Simulation summary

glassy InGaZnO4, O atom (neighbours Ga at 1.94 Å (which has 4 O), In at 2.25 Å (4 O), In at 2.27 Å (4 O), In at 2.27 Å (6 O); 2.82 Å from the defect) at an O vacancy (charge +1; the missing O was bonded to 2 In and 1 Zn; nearest metals In at 1.9 Å, In at 2.2 Å, Zn at 2.5 Å, Ga at 3.4 Å and Ga at 3.6 Å)
functional: HSE06 on r2SCAN geometries
remark: not checked against measurements; a learned potential made the glass; this form is never the stable one in HSE06
A_iso(¹⁷O): -134 MHz
¹⁷O hyperfine principal value (smallest in magnitude): -109 MHz
¹⁷O hyperfine coupling Ayy (intermediate-magnitude principal value): -110 MHz
largest-magnitude principal value of the ¹⁷O hyperfine tensor: -184 MHz

non-crystalline Ga-Zn oxide of metal composition Ga:Zn = 1:5, O atom (neighbours Zn at 1.91 Å (which has 4 O), Zn at 1.92 Å (5 O), Zn at 1.96 Å (4 O), Zn at 2.22 Å (5 O); 2.51 Å from the defect) at interstitial H (charge 0; as H on metal; nearest metals Zn at 1.8 Å, Zn at 1.8 Å, Zn at 2.7 Å, Zn at 2.9 Å and Zn at 2.9 Å)
functional: r²SCAN
remark: a learned potential made the glass; this form is never the stable one in HSE06
A_iso(¹⁷O): -16.0 MHz
¹⁷O hyperfine principal value (smallest in magnitude): -0.5 MHz
¹⁷O hyperfine coupling Ayy (intermediate-magnitude principal value): -0.7 MHz
largest-magnitude principal value of the ¹⁷O hyperfine tensor: -46.9 MHz

amorphous oxide with a metal composition of In:Ga:Zn = 2:1:1, O atom (neighbours Ga at 1.88 Å (which has 3 O), In at 2.15 Å (6 O), In at 2.16 Å (5 O); 2.87 Å from the defect) at an O vacancy (charge +1; the missing O was bonded to 1 In and 2 Ga; nearest metals Ga at 1.8 Å, In at 2.0 Å, Ga at 2.2 Å, Zn at 3.4 Å and In at 3.6 Å)
functional: LAK on r2SCAN geometries
remark: not checked against measurements; a learned potential made the glass; this form is never the stable one in HSE06
A_iso(¹⁷O): -49.9 MHz
¹⁷O hyperfine principal value (smallest in magnitude): -41.6 MHz
¹⁷O hyperfine coupling Ayy (intermediate-magnitude principal value): -41.8 MHz
largest-magnitude principal value of the ¹⁷O hyperfine tensor: -66.2 MHz

amorphous oxide with a metal composition of In:Ga:Zn = 1:2:1, O atom (neighbours Ga at 1.92 Å (which has 4 O), In at 2.23 Å (4 O), In at 2.23 Å (6 O); 3.18 Å from the defect) at an O vacancy holding one H (charge 0; as H on metal; the missing O was bonded to 1 In and 2 Ga; nearest metals In at 1.5 Å, Ga at 1.8 Å, Zn at 2.3 Å, Ga at 2.8 Å and Zn at 3.7 Å)
functional: HSE06 on r2SCAN geometries
remark: not checked against measurements; a learned potential made the glass; this form is never the stable one in HSE06
A_iso(¹⁷O): -35.9 MHz
¹⁷O hyperfine principal value (smallest in magnitude): -19.0 MHz
¹⁷O hyperfine coupling Ayy (intermediate-magnitude principal value): -19.2 MHz
largest-magnitude principal value of the ¹⁷O hyperfine tensor: -69.4 MHz

amorphous oxide with a metal composition of In:Ga:Zn = 2:3:1, O atom (neighbours Ga at 1.86 Å (which has 4 O), Zn at 1.93 Å (4 O), In at 2.11 Å (4 O); 2.98 Å from the defect) at an O vacancy (charge +1; the missing O was bonded to 1 In and 2 Ga; nearest metals Ga at 1.8 Å, In at 1.9 Å, Ga at 2.8 Å, Ga at 3.2 Å and Ga at 3.6 Å)
functional: r²SCAN
remark: not checked against measurements; a learned potential made the glass; this form is never the stable one in HSE06
A_iso(¹⁷O): -47.2 MHz
¹⁷O hyperfine principal value (smallest in magnitude): -34.9 MHz
¹⁷O hyperfine coupling Ayy (intermediate-magnitude principal value): -35.4 MHz
largest-magnitude principal value of the ¹⁷O hyperfine tensor: -71.4 MHz

amorphous In-Ga oxide (In:Ga = 1:1), O atom (neighbours Ga at 1.88 Å (which has 4 O), In at 2.22 Å (5 O), In at 2.23 Å (6 O), In at 2.37 Å (6 O); 3.46 Å from the defect) at an O vacancy (charge +1; the missing O was bonded to 2 In and 1 Ga; nearest metals In at 1.9 Å, In at 2.0 Å, Ga at 2.3 Å, Ga at 3.6 Å and Ga at 3.6 Å)
functional: HSE06 on r2SCAN geometries
remark: not checked against measurements; a learned potential made the glass; this form is never the stable one in HSE06
A_iso(¹⁷O): -46.7 MHz
¹⁷O hyperfine principal value (smallest in magnitude): -38.5 MHz
¹⁷O hyperfine coupling Ayy (intermediate-magnitude principal value): -38.6 MHz
largest-magnitude principal value of the ¹⁷O hyperfine tensor: -63.0 MHz

non-crystalline Ga-Zn oxide of metal composition Ga:Zn = 1:1, O atom (neighbours Ga at 1.83 Å (which has 4 O), Ga at 1.87 Å (3 O), Zn at 2.04 Å (4 O); 3.02 Å from the defect) at an O vacancy (charge +1; the missing O was bonded to 3 Ga; nearest metals Ga at 1.9 Å, Ga at 2.3 Å, Zn at 2.8 Å, Ga at 3.0 Å and Zn at 3.4 Å)
functional: HSE06 on r2SCAN geometries
remark: not checked against measurements; a learned potential made the glass; this form is never the stable one in HSE06
A_iso(¹⁷O): -85.0 MHz
¹⁷O hyperfine principal value (smallest in magnitude): -75.0 MHz
¹⁷O hyperfine coupling Ayy (intermediate-magnitude principal value): -75.0 MHz
largest-magnitude principal value of the ¹⁷O hyperfine tensor: -106 MHz

amorphous oxide with a metal composition of In:Ga:Zn = 1:4:1, O atom (neighbours Ga at 1.87 Å (which has 4 O), Zn at 1.92 Å (3 O), Ga at 2.08 Å (5 O), Zn at 2.36 Å (4 O); 3.15 Å from the defect) at an O vacancy holding one H (charge 0; as H on metal; the missing O was bonded to 2 Ga and 1 Zn; nearest metals Ga at 1.7 Å, Ga at 2.0 Å, Zn at 2.2 Å, Ga at 3.3 Å and Ga at 3.3 Å)
functional: r²SCAN
remark: not checked against measurements; a learned potential made the glass; it may ionize in a larger cell; this form is never the stable one in HSE06
A_iso(¹⁷O): -75.4 MHz
¹⁷O hyperfine principal value (smallest in magnitude): -66.7 MHz
¹⁷O hyperfine coupling Ayy (intermediate-magnitude principal value): -67.1 MHz
largest-magnitude principal value of the ¹⁷O hyperfine tensor: -92.3 MHz

non-crystalline In-Zn oxide of metal composition In:Zn = 1:1, O atom (neighbours Zn at 1.95 Å (which has 4 O), Zn at 2.01 Å (4 O), In at 2.23 Å (4 O), In at 2.30 Å (7 O); 2.72 Å from the defect) at an O vacancy (charge +1; the missing O was bonded to 1 In and 3 Zn; nearest metals In at 1.7 Å, Zn at 2.2 Å, Zn at 2.4 Å, Zn at 2.9 Å and Zn at 3.3 Å)
functional: HSE06 on r2SCAN geometries
remark: not checked against measurements; a learned potential made the glass; it may ionize in a larger cell; this form is never the stable one in HSE06
A_iso(¹⁷O): -45.7 MHz
¹⁷O hyperfine principal value (smallest in magnitude): -34.4 MHz
¹⁷O hyperfine coupling Ayy (intermediate-magnitude principal value): -34.6 MHz
largest-magnitude principal value of the ¹⁷O hyperfine tensor: -68.0 MHz

non-crystalline In-Zn oxide of metal composition In:Zn = 5:1, O atom (neighbours In at 2.13 Å (which has 4 O), In at 2.13 Å (5 O), In at 2.30 Å (4 O), In at 2.45 Å (6 O); 2.48 Å from the defect) at an O vacancy (charge +1; the missing O was bonded to 3 In and 1 Zn; nearest metals In at 1.7 Å, Zn at 2.4 Å, In at 2.7 Å, In at 2.9 Å and In at 2.9 Å)
functional: LAK on r2SCAN geometries
remark: not checked against measurements; a learned potential made the glass; it may ionize in a larger cell; this form is never the stable one in HSE06
A_iso(¹⁷O): -109 MHz
¹⁷O hyperfine principal value (smallest in magnitude): -100 MHz
¹⁷O hyperfine coupling Ayy (intermediate-magnitude principal value): -100 MHz
largest-magnitude principal value of the ¹⁷O hyperfine tensor: -129 MHz

amorphous In-Ga-Zn oxide (In:Ga:Zn = 1:3:6), O atom (neighbours Ga at 1.88 Å (which has 3 O), Zn at 2.00 Å (4 O), Zn at 2.07 Å (5 O), Zn at 2.16 Å (4 O); 3.02 Å from the defect) at an O vacancy (charge +1; the missing O was bonded to 2 Ga and 1 Zn; nearest metals Ga at 1.7 Å, Ga at 1.8 Å, Zn at 2.6 Å, Zn at 3.2 Å and Ga at 3.3 Å)
functional: HSE06 on r2SCAN geometries
remark: not checked against measurements; a learned potential made the glass; this form is never the stable one in HSE06
A_iso(¹⁷O): -21.6 MHz
¹⁷O hyperfine principal value (smallest in magnitude): -10.4 MHz
¹⁷O hyperfine coupling Ayy (intermediate-magnitude principal value): -10.6 MHz
largest-magnitude principal value of the ¹⁷O hyperfine tensor: -43.8 MHz

amorphous oxide with a metal composition of In:Ga:Zn = 4:1:1, O atom (neighbours In at 2.11 Å (which has 6 O), In at 2.23 Å (5 O), In at 2.26 Å (6 O), In at 2.48 Å (6 O); 2.39 Å from the defect) at interstitial H (charge 0; as H on metal; nearest metals In at 2.2 Å, In at 2.6 Å, Ga at 2.6 Å, In at 2.7 Å and In at 3.0 Å)
functional: r²SCAN
remark: a learned potential made the glass; the structure isn't a minimum in HSE06; this form is never the stable one in HSE06
A_iso(¹⁷O): -25.4 MHz
¹⁷O hyperfine principal value (smallest in magnitude): -0.5 MHz
¹⁷O hyperfine coupling Ayy (intermediate-magnitude principal value): -1.0 MHz
largest-magnitude principal value of the ¹⁷O hyperfine tensor: -74.8 MHz